Task: estimate the HSE06 result for a Si substitutional on B adjacent to a B monovacancy (SiB–VB) in BN [#216] (charge +1, spin 3/2, about Cs symmetry, nucleus: N with 2 B at 1.52 Å and 1 Si at 1.65 Å, 2.6 Å from the atom with the most spin).
Answer: isotropic ¹⁴N hyperfine coupling a 19.1 MHz, axial ¹⁴N hyperfine coupling b (A∥ = a + 2b) 5.32 MHz, quadrupole coupling eQVzz/h of ¹⁴N -0.70 MHz, field-gradient asymmetry η 0.06, net spin on the atom (in its Voronoi cell) 0.307 electrons and net s spin on the atom (in its PAW sphere) 0.023 electrons